DFT results

Mg2Ni3In3 (#193), neutral Mg_{i} center, 32-atom simulation cell | DFT-PBEsol | density of states N(E) averaged over approximately EF ± 0.4 eV 0.324 states/eV per atom
Y2TeS (P63/mmc), Se substituting for S, 1 in 8 | DFT-HSE06 | density of states N(E) averaged over approximately EF ± 0.4 eV 0.266 states/eV per atom
TaMoS3Se (P-3m1) | DFT (LDA) | density of states N(E) averaged over approximately EF ± 0.4 eV 0.338 states/eV per atom
Hf3Te2 (#139) | DFT-HSE06 | density of states N(E) averaged over approximately EF ± 0.4 eV 0.333 states/eV per atom
Ti3Sn (#221) | DFT-r2SCAN | density of states N(E) averaged over approximately EF ± 0.4 eV 1.345 states/eV per atom
ZrNbV4Ir2 (#6) | DFT (LDA) | density of states N(E) averaged over approximately EF ± 0.4 eV 0.881 states/eV per atom
IrNiCu2Al4 (Cmm2), neutral Ir vacancy, 32-atom cell | DFT-r2SCAN | density of states N(E) averaged over approximately EF ± 0.4 eV 0.292 states/eV per atom
ZrMoN2 (R-3) | OFR2 | density of states N(E) averaged over approximately EF ± 0.4 eV 0.306 states/eV per atom
cubic niobium-three-tin, Co_{Sn} center, 1 out of 8 | r2SCAN+rVV10 | density of states N(E) averaged over approximately EF ± 0.4 eV 1.064 states/eV per atom
RuIr3 (P4/mmm), Au substituting for Ir (next to 8 Ir and 4 Ru), 1 in 24 | DFT-HSE06 | density of states N(E) averaged over approximately EF ± 0.4 eV 0.712 states/eV per atom
MnPdNi4 (#216), neutral V_{Pd} center, 24-atom simulation cell | DFT-PBEsol | density of states N(E) averaged over approximately EF ± 0.4 eV 1.441 states/eV per atom | degree of spin polarisation around EF -19.41 % | net spin magnetic moment per cell 20.95 μ_B | maximum spin magnetic moment on a single atom 3.757 μ_B
NbMo2Se2Te4 (#156), Sb_{Te} center (site 3 of 4), 1 out of 16 | rev-vdW-DF2 (remark: doubtful: the cells may differ in a second way, such as a distortion that only some of them made, so their differences needn't come from the stated change) | density of states N(E) averaged over approximately EF ± 0.4 eV 0.566 states/eV per atom